Simulation summary

When amorphous In-Ga-O (In:Ga = 1:1) containing one interstitial O2 molecule (charge -2, as a peroxide ion, with O bonded to Ga at 1.93 Å, Ga at 1.95 Å, and O bonded to Ga at 1.99 Å, In at 2.33 Å) is calculated with DFT-r2SCAN (remark: a learned potential made the glass), the d(O–O) is 1.454 Å, the highest harmonic vibrational frequency of the defect atoms (host fixed) is 932 1/cm and the Bader charge averaged over those O atoms is -0.70 e.

When an iron dopant on an aluminum site in alpha-aluminium oxide (μ_tot(q = -1) = 4 μB, μ_tot(q = -2) = 3 μB) is calculated with DFT-HSE06 (remark: such barriers missed their lab check, and real ones can be far lower), the classical thermal barrier for electron capture from the 1D configuration-coordinate model, starting charge state -1 is 0.07 eV and the Marcus barrier for conduction-band electron capture by the -1 charge state is 0.07 eV.

We ran DFT-r2SCAN on an In atom (bonded to 5 O; 3.61 Å from the defect) at an O vacancy (charge 0; the missing O was bonded to 3 In; nearest metals In at 1.3 Å, In at 1.9 Å, In at 2.5 Å, In at 3.6 Å and In at 3.6 Å) in amorphous In-Ga-Zn oxide (In:Ga:Zn = 10:1:1) (remark: not checked against measurements; a learned potential made the glass; includes a lasting rearrangement of the glass; with the core hole its sign may differ) and found that its initial-state contribution to the In 1s binding energy shift from the average over In atoms in the defect-free film is 0.19 eV and its In 1s binding energy shift without final-state effects, relative to the same atom in the absence of the defect is -0.03 eV.

We ran rev-vdW-DF2 on the reaction C2H4* → CH2CH* + H* on Rh(111) and found that its stretched C-H bond length in the TS geometry (bond breaking) is 1.61 Å, its ν_imag of the transition state (magnitude, slab frozen) is 762 1/cm, its Bader charge on the adsorbate in the transition state (net) is -0.16 e and its ZPE difference between transition state and initial state is -0.17 eV.